Computed values

Crystal, Case, Method, Remark, "Log10 of the equilibrium fractional coverage by the intact molecule, ignoring reactions (250 °C)"
amorphous HfO2 with 6.7 OH/nm², "ZrCl4 adsorbed on a full inhibitor layer of (dimethylamino)trimethylsilane (bound by SiMe3(NMe2) + H* → SiC3H9* + C2H7N; 2.5 per nm²), A = 1.19 nm², P = 10 Pa", transition-state theory on ωB97M-V//r2SCAN+rVV10, not checked against measurements; one patch of a glass that a learned potential made; with estimated vibrations, -0.3
clean (111) surface of copper, "tricarbonyl(trimethylenemethane)ruthenium adsorbed on a full inhibitor layer of butyl(dimethylamino)dimethylsilane (bound by SiMe2(nBu)(NMe2) → SiC8H20N* + ½ H2; 1.3 per nm²), less one molecule per cell,, A = 1.48 nm², P = 10 Pa", transition-state theory on optB88-vdW//r2SCAN+rVV10, not checked against measurements; with estimated vibrations, -7.6
(101) surface of α-cristobalite SiO2 at a coverage of 4.9 NH2 nm⁻², "methoxo(methyl)bis(methylcyclopentadienyl)hafnium adsorbed, A = 1.63 nm², P = 10 Pa", transition-state theory on rev-vdW-DF2//r2SCAN+rVV10, "not checked against measurements; the slab has a lower form; the surface is metastable, as it has a lower form", -7.7
clean (110) surface of tungsten, "tris(cyclopentadienyl)lanthanum adsorbed on a full inhibitor layer of aniline (bound by aniline → C6H6N* + ½ H2; 2.7 per nm²), less one molecule per cell,, A = 1.48 nm², P = 10 Pa", transition-state theory on rev-vdW-DF2//r2SCAN+rVV10, not checked against measurements; with estimated vibrations, 0.0
(110) face of silicon in which every outermost atom carries one hydrogen atom, "tricarbonyl(2,3-dimethylbutadiene)ruthenium adsorbed, A = 1.25 nm², P = 10 Pa", transition-state theory on ωB97M-V//r2SCAN+rVV10, not checked against measurements, -9.4
TiN(100) (clean surface), "tricarbonyl(trimethylenemethane)ruthenium adsorbed on a full inhibitor layer of (dimethylamino)dimethyl(octyl)silane (bound by SiMe2(nOct)(NMe2) → SiC12H28N* + ½ H2; 1.1 per nm²), A = 1.78 nm², P = 10 Pa", transition-state theory on r2SCAN+rVV10, not checked against measurements; with estimated vibrations, -8.9
0.25 ML O(hcp)/Ru(0001) in the (2×2) phase, "tetrakis(dimethylamido)hafnium adsorbed on a full inhibitor layer of aniline (bound by aniline → C6H6N* + ½ H2; 4.0 per nm²), less one molecule per cell,, A = 1.76 nm², P = 10 Pa", transition-state theory on r2SCAN+rVV10, not checked against measurements; with estimated vibrations, -4.7
amorphous Al2O3 with 7.2 OH/nm², "diethylzinc adsorbed on a full inhibitor layer of aniline (bound by aniline + OH* → C6H6N* + H2O; 4.5 per nm²), less one molecule per cell,, A = 1.11 nm², P = 10 Pa", transition-state theory on r2SCAN+rVV10, not checked against measurements; crowded by its periodic images; one patch of a glass that a learned potential made; the slab has a lower form; with estimated vibrations, -7.7
"amorphous MoO3 with 4.1 OH per nm² (a model of molybdenum's native oxide), carrying the product of Ru(chd)(CO)3 → Ru(chd)(CO)2* + CO", "H2 adsorbed, A = 1.46 nm², P = 10 Pa", transition-state theory on rev-vdW-DF2//r2SCAN+rVV10, not checked against measurements; one patch of a glass that a learned potential made; the precursor's own reaction is doubtful, -9.0
"disordered RuO2 layer on Ru(0001), with 3.8 OH per nm² (a model of ruthenium's native oxide), carrying the product of O-H* + MoF6 → O-MoF5* + HF", "H2 adsorbed, A = 1.57 nm², P = 10 Pa", transition-state theory on r2SCAN+rVV10, not checked against measurements; one patch of a glass that a learned potential made; the precursor's own reaction is doubtful, -7.8
bare Mo(110), "Mo(CO)6 adsorbed on a full inhibitor layer of hexanethiol (bound by HexSH → C6H13S* + ½ H2; 5.9 per nm²), 1.54 nm² cell, gas at 10 Pa", transition-state theory on rev-vdW-DF2//r2SCAN+rVV10, not checked against measurements; with estimated vibrations, -10.4